Compound, Symmetry, Functional, ΔEf [eV atom⁻¹]
NaRhGeO4, Imma, DFT (r2SCAN), -1.6
yttrium gallium telluride (Y5GaTe4), "I4/m, No. 87", r2SCAN+rVV10, -1.5
6H-Ir2FeBa3O9, -, r2SCAN+U, -2.1
Ca2In3, Fdd2, DFT (r2SCAN), -0.5
TmTbSi2O7, "C2, No. 5", DFT (r2SCAN), -3.5
C12H12Cl4CuN2, "P-1, No. 2", r2SCAN+rVV10, -0.2
lithium cerium yttrium sulfide (LiCeYS4), "Imma, No. 74", r2SCAN+rVV10, -2.0
Y2AuAl3 intermetallic, "Cm, No. 8", DFT (r2SCAN), -0.7
Zr4CuZn intermetallic, "P4/mmm, No. 123", DFT (r2SCAN), -0.2
Ag5Al intermetallic, "P-62m, No. 189", DFT (r2SCAN), 0.0
ZrNi2Zn intermetallic, "Fm-3m, No. 225", DFT (r2SCAN), -0.4
hafnium beryllium silicide (HfBeSi), "P6_3/mmc, No. 194", DFT (r2SCAN), -0.7